Computed values

With PET-OMat-S (machine-learned potential), we obtain for Cd3HgZn3S7 (R3m) a compression modulus of 57 GPa.
With SevenNet-l3i5 (machine-learned potential), we obtain for HgZn5Te6 (P3m1) a compression modulus of 42 GPa.
With PET-OMat-S (machine-learned potential), we obtain for Ca₄NiAu₃ (Pmm2, No. 25) a compression modulus of 47 GPa.
Calculations on ZrPt₅Cu₂ (I4/mmm, No. 139) with r²SCAN yield a compression modulus of 224 GPa.
Calculations on CaRuFeP₂ (I4̄m2, No. 119) with r²SCAN yield a compression modulus of 97 GPa.
Calculations on Pb₃Sn₂MgS₆ (C2/m, No. 12) with r²SCAN yield a compression modulus of 45 GPa.
Calculations on MgScPt₄Si₂ (Amm2, No. 38) with PET-OMAD-S (machine-learned potential) yield a compression modulus of 164 GPa.
With PBEsol, we obtain for Ni₃Ga (I4/mmm, No. 139) a compression modulus of 207 GPa.
Calculations on Ba₃HfZr₂P₆ (C2/m, No. 12) with PBEsol yield a compression modulus of 77 GPa.
Calculations on LiHfPd2 (Fm-3m) (on the lattice of MgHfPd2) with HSE06 yield a compression modulus of 92 GPa.
Calculations on MnPd₆In (Cmmm, No. 65) with MACE-MPA-0 (machine-learned potential) yield a compression modulus of 137 GPa.
Calculations on HfTiTl₄Al₆ (I4̄2m, No. 121) with PET-MAD-S 1.6 (machine-learned potential) yield a compression modulus of 68 GPa.